Computed values

Q: What does DFT-PBE give for C14 Ni3SiW2?
A: The density is 12.88 g/cc, the formation energy ΔEcp relative to the most competing phases is 6 meV per atom, the crystal binding energy relative to isolated atoms is 6.23 eV/atom and the DOS(EF) is 1.08 per eV per atom.

Q: What does G0W0 with spin-orbit coupling give for SeS (C2)?
A: The calculated energy gap is 2.36 eV.

Task: estimate the r²SCAN+rVV10 result for Rb5Ca2Y5Se12 (Pm).
Answer: density 4.44 g/cc, formation energy ΔEcp relative to the most competing phases 28 meV per atom, crystal binding energy relative to isolated atoms 4.68 eV/atom and DOS(EF) 0.00 per eV per atom

Task: estimate the r²SCAN+rVV10 result for O6P2Ti (R-3, No. 148).
Answer: formation energy -2.62 eV/atom